Computed values

Fr$_3$RbAu$_4$ [Pmmm, #47] by DFT (PBEsol) (remark: without LO-TO splitting) → ω$_{max}$(Γ) 77 cm^-1
SrLiSeF [P4/nmm, #129] by PET-MAD-S 1.6 (machine-learned potential) (remark: without LO-TO splitting) → ω$_{max}$(Γ) 418 cm^-1
Sr$_2$TeI$_2$ [R$\bar{3}$m, #166] by BEEF-vdW (remark: without LO-TO splitting) → ω$_{max}$(Γ) 144 cm^-1
Ga$_2$Sb$_4$N$_3$P$_3$ [P3m1, #156] by PET-MAD-S 1.6 (machine-learned potential) (remark: without LO-TO splitting) → ω$_{max}$(Γ) 557 cm^-1
Ta$_2$AuNiCu$_2$In$_2$ [P$\bar{4}$m2, #115] by DFT (PBEsol) (remark: without LO-TO splitting) → ω$_{max}$(Γ) 203 cm^-1
BaLuO6I [P312] by SevenNet-0 (machine-learned potential) (remark: without LO-TO splitting) → ω$_{max}$(Γ) 627 cm^-1
Fe$_2$AgGa$_3$ [P4/mmm, #123] by MACE-MPA-0 (machine-learned potential) (remark: doubtful: it relaxed to a cell whose proportions differ from the given one's by over 8%; without LO-TO splitting) → ω$_{max}$(Γ) 213 cm^-1
LiVPtCd [F$\bar{4}$3m, #216] by PET-OMat-S+D3(BJ) (machine-learned potential) (remark: without LO-TO splitting) → ω$_{max}$(Γ) 409 cm^-1
FeRhPd$_2$ [P4/mmm, #123] by PET-OMat-S (machine-learned potential) (remark: without LO-TO splitting) → ω$_{max}$(Γ) 217 cm^-1
MnFe$_3$P$_4$ [Pmm2, #25] by r2SCAN meta-GGA (remark: without LO-TO splitting) → ω$_{max}$(Γ) 407 cm^-1
C$_{28}$H$_{14}$Cl$_2$N$_4$ [P$\bar{1}$, #2], +1.5% biaxial strain in the (001) plane by r2SCAN+D3(BJ) (remark: without LO-TO splitting) → ω$_{max}$(Γ) 3203 cm^-1
RuCu$_3$Al$_6$ [P3m1, #156] by DFT (PBEsol) (remark: without LO-TO splitting) → ω$_{max}$(Γ) 392 cm^-1
Co3Ni [I4/mmm] by PET-OMat-S (machine-learned potential) (remark: without LO-TO splitting) → ω$_{max}$(Γ) 251 cm^-1
ZrIrSb [P$\bar{6}$2m, #189] by DFT (PBEsol) (remark: without LO-TO splitting) → ω$_{max}$(Γ) 218 cm^-1
Mg2NbSb3 [Cmcm] by SevenNet-l3i5 (machine-learned potential) (remark: without LO-TO splitting) → ω$_{max}$(Γ) 317 cm^-1
C$_2$H$_6$Br$_5$SeTa [Cmc2$_1$, #36], at 4 GPa by r2SCAN+D3(BJ) (remark: without LO-TO splitting) → ω$_{max}$(Γ) 3207 cm^-1
HfTa$_3$Si$_2$C$_6$ [P3m1, #156] by PET-OMAD-S (machine-learned potential) (remark: without LO-TO splitting) → ω$_{max}$(Γ) 792 cm^-1
Ca2MgGeN [P4/mmm] by HSE06 hybrid DFT (remark: without LO-TO splitting) → ω$_{max}$(Γ) 647 cm^-1
MgPd$_5$Ag$_2$ [I4/mmm, #139] by PET-MAD-S 1.6 (machine-learned potential) (remark: without LO-TO splitting) → ω$_{max}$(Γ) 263 cm^-1
Ti2Co3Zn [R-3m] by r2SCAN meta-GGA (remark: without LO-TO splitting) → ω$_{max}$(Γ) 417 cm^-1
C18H10Cl2N2O4 [P21/c], at 6 GPa by rVV10 (remark: without LO-TO splitting) → ω$_{max}$(Γ) 3230 cm^-1
NbCoSi [F$\bar{4}$3m, #216] by r2SCAN meta-GGA (remark: without LO-TO splitting) → ω$_{max}$(Γ) 336 cm^-1
Hf$_4$Fe$_3$Rh [P4/mmm, #123] by MACE-MPA-0 (machine-learned potential) (remark: without LO-TO splitting) → ω$_{max}$(Γ) 225 cm^-1
YAgAl [Imm2, #44] by HSE06 hybrid DFT (remark: without LO-TO splitting) → ω$_{max}$(Γ) 281 cm^-1